First-principles data

Compound & System & Method & Remark & Result \\
\hline
carbon impurity on the Si site at the C49 TiSi2(010)/Si(001) interface & 1.69×10¹⁴ cm⁻² & DFT-r2SCAN & another sort of site lies lower; a lone dopant may differ; an idealized interface; this method failed its lab check & barrier height for electrons (ΦB,n) 0.41 eV; p-type SBH 0.37 eV \\
Re on InGaP2(110) & - & r2SCAN with HSE06 band edges & this method failed a lab check: a barrier's change between two contacts on one III–V crystal; this method failed a lab check: a barrier's change between two nitrides or other such compounds on Si or Ge & Ec − EF at the interface 0.40 eV; EF − Ev at the interface 1.33 eV \\
Ta2B(101)/TiO2(100) [P4_2/mnm] & - & r2SCAN+rVV10 with HSE06 band edges & this method failed a lab check: a barrier's change between two metals on one substrate & Ec − EF at the interface 0.45 eV; EF − Ev at the interface 2.92 eV \\
CaSn3 deposited on diamond(110) & - & r2SCAN with HSE06 band edges & this method failed its lab check & Ec − EF at the interface 4.01 eV; EF − Ev at the interface 1.29 eV \\